Within vdW-DF2, a (100) slab of BaAl2Ge2 in I4/mmm, tetragonal (8.5 Å film) (remark: doubtful: it includes the strain energy of another functional's geometry) is found to have a γ_surf of 0.56 J/m2.

Within r2SCAN, a phosphorus-on-bismuth substitution in FrRb2Au3Bi2 in R-3m, rhombohedral (1 in 8) is found to have a unit-cell edge length a of 6.653 Å, a c of 22.23 Å, a mean dopant-site bond length (CN = 3) of 2.389 Å and a volume change per atom of -1.716 %.

A (010) slab of ordered In0.5Al0.5S in Ima2, orthorhombic (4.5 Å film) was studied in r2SCAN, where its γ_surf equals 0.51 J/m2.

Within HSE06, Zr2IrP in P21/m, monoclinic is found to have a theoretical energy gap of 0.00 eV.

A (100) slab of MnCo5Ga2 in I4/mmm, tetragonal (8.0 Å film) was studied in r2SCAN, where its net magnetization equals 1.36 Bohr magnetons per atom.

Within HSE06, neutral interstitial thallium in RbTlC2O6 in R-3, rhombohedral (30-atom cell) is found to have a theoretical largest gap near EF of 1.139 eV, a theoretical highest occupied to lowest unoccupied eigenvalue gap of 1.030 eV, a net spin magnetic moment per cell of 1 μ_B and a largest on-site spin moment of 0.265 μ_B.

A neutral Se interstitial in Hf3Zr2S9Se in P3m1 (45-atom cell, from the pure elements) was studied in optPBE-vdW (remark: doubtful: it includes the strain energy of another functional's geometry), where its E_f equals 1.91 eV.

Within MGGAC, a (100) slab of CaZrP in P4/nmm, tetragonal (6.2 Å film) is found to have a theoretical energy gap of 0.00 eV.

La2Cu3CdSn4 in P-4m2, tetragonal was studied in PBEsol, where its volume per atom equals 21.9 A^3/atom.

A hydrogen-on-oxygen substitution (site 1 of 6) in TaNbO5 in C2, monoclinic (1 in 20) was studied in r2SCAN, where its unit-cell edge length a equals 12.92 Å, its lattice parameter b equals 4.868 Å, its c equals 5.539 Å, its mean dopant-site bond length (CN = 3) equals 2.157 Å and its volume change per atom equals 0.438 %.

V5MnRu4 in P4/mmm, tetragonal was studied in r2SCAN, where its ΔHf equals -0.27 eV atom⁻¹.

Within MACE-MPA-0 (machine-learned potential), ZrFe4Si2 in P42/mnm, tetragonal is found to have a volume per atom of 12.7 A^3/atom.

A (110) slab of Zr2NbBi in P4/mmm, tetragonal (12.9 Å film) was studied in r2SCAN, where its electron work function equals 4.06 eV.

Within r²SCAN+SOC, a hafnium-on-barium substitution in Ba2LaTaO6 in R-3, rhombohedral (25% Hf) is found to have a theoretical largest gap near EF of 3.261 eV and a theoretical highest occupied to lowest unoccupied eigenvalue gap of 0.479 eV.

Within PBEsol, a neutral vacant oxygen site in Sc3AuO in I4/mcm, tetragonal (30-atom cell) is found to have an electronic DOS in a window of about ±0.4 eV centered on the Fermi energy of 0.536 states/eV per atom.

Within HSEsol, a (100) slab of α-vanadium pentoxide in Pmmn, orthorhombic (8.8 Å film) is found to have a valence band maximum below the vacuum level of 8.34 eV.

Within r2SCAN, a gold-on-copper substitution in CuZrP2 in P4/nmm, tetragonal (1 in 8) is found to have a unit-cell edge length a of 3.608 Å, a c of 9.414 Å, a mean dopant-site bond length (CN = 8) of 2.578 Å and a volume change per atom of 1.653 %.

Within PBEsol+DMFT, a (100) slab of Ta6Nb in C2/m, monoclinic (10.3 Å film) is found to have a largest persistent d-electron local moment in the paramagnet of 0.039 μ_B, a largest instantaneous d-shell magnetic moment of 1.713 μ_B and a mass enhancement m*/m of 1.010.

Sr2GaSiN in P21/m, monoclinic was studied in r2SCAN, where its ΔHf equals -0.74 eV atom⁻¹.

Within r2SCAN, a (100) slab of Cs2OsCl5Br in I4mm, tetragonal (14.6 Å film) is found to have a valence band maximum below the vacuum level of 5.42 eV.

Within HSE06, a (11-20) slab of LaPtPdIn in P-6m2, hexagonal (11.5 Å film) (remark: doubtful) is found to have an electronic DOS in a window of about ±0.2 eV centered on the Fermi energy of 0.404 states/eV per atom.

The (11-20) surface of Ni2AgCuAl6 in P3m1 (4.1 Å film) was studied in PBEsol, where its γ_surf equals 1.43 J/m2.

WPt2 in Immm, orthorhombic was studied in r²SCAN+SOC, where its electronic DOS in a window of about ±0.4 eV centered on the Fermi energy equals 0.501 states/eV per atom.

Y2VAsO8 in I-4m2, tetragonal was studied in HSE06, where its Hill shear modulus equals 56.69 GPa, its Hill-averaged Young's modulus equals 149.5 GPa, its elastic stiffness coefficient c11 equals 243.8 GPa, its elastic stiffness coefficient c12 equals 44.00 GPa, its elastic stiffness coefficient c13 equals 90.93 GPa and its elastic stiffness coefficient c33 equals 326.3 GPa.

A (11-20) slab of Mg4Pt2GaGe (about 11 Å thick (on the ordered crystal's own axes), with Ag for the outermost Mg) was studied in PBEsol, where its nearest-neighbor distance averaged over all atoms equals 2.589 Å, its height difference Δz between the highest and lowest atoms equals 8.877 Å and its distance from a substituent to the closest unsubstituted atom of the slab equals 2.728 Å.

Within rev-vdW-DF2, tungsten difluoride dioxide in Cmcm, orthorhombic is found to have a volume per atom of 13.0 A^3/atom.

The (101) surface of Ba2Zn in I4/mcm (8.2 Å film) was studied in LDA, where its γ_surf equals 0.80 J/m2.

Sn substituting for V in ScVO4 in Cmcm (1 in 6) was studied in r2SCAN, where its net spin magnetic moment per cell equals 1 μ_B and its largest on-site spin moment equals 0.370 μ_B.

Zn substituting for Al (8-fold site) in BaGa4Al3 in P4/mmm (16.7% Zn) was studied in LDA (remark: doubtful: the k-mesh, or the interpolation on it, may be too coarse), where its electronic DOS in a window of about ±0.4 eV centered on the Fermi energy equals 0.245 states/eV per atom.

Within vdW-DF2, an indium-on-ruthenium substitution in Ba2LaRuO6 in R-3, rhombohedral (1 in 4) (remark: not the ground state; doubtful: the moment doesn't fit the electron count, so bands are partly filled on this k-mesh) is found to have a net spin magnetic moment per cell of 8.347 μ_B and a largest on-site spin moment of 1.596 μ_B.

Within r2SCAN, an ultrathin sheet of AsP is found to have an E_vac − E_CBM of 3.96 eV.

Within MACE-MPA-0 (machine-learned potential), a (010) slab of BaLa5Sb6 in C2/m, monoclinic (20.8 Å film) is found to have a γ_surf of 0.89 J/m2.